Crystal	Symmetry	Case	Theory	Theoretical E_g (direct) [eV]
AgGaSe2O8	C2/m	-	PBEsol	0.949
monoclinic Br4InKTl2	P2/m	(100)-plane biaxial strain: -0.8%	optB88-vdW	1.929
rhombohedral NaH3N3C3O3Cl	R3m	-2.25% (0001) biaxial strain, out-of-plane dimension fixed	r²SCAN	5.543
monoclinic Ag2BaF8Ti	P2/m	-	B3PW91	3.966